half-Heusler LiZnAs (F-43m, cubic), neutral V_As defect, 48-atom supercell by r2SCAN => average outward relaxation of the first-neighbor shell around the defect -0.133 Å, maximum host-atom displacement 0.369 Å
CoOsF₆ (R-3, rhombohedral) by PBEsol+SOC => net magnetization 0.58 μB/atom